ML ZrSe2 atop polar ML CuBiP2Se6, √3×√3 on 1×1 cells, rotated by 30°, the polar layer strained to fit
functional: r2SCAN+rVV10
remark: not checked against measurements
biaxial strain of the CuBiP2Se6 layer: 0.14 %
magnitude of the electrostatic potential step across a lone CuBiP2Se6 layer on this lattice: 0.288 V
biaxial strain of the ZrSe2 layer: 0.00 %